crystal & symmetry & method & volume [Å³ per atom] \\
\hline
Co5Al4Si & P4/mmm & SevenNet-0 (machine-learned potential) & 11.4 \\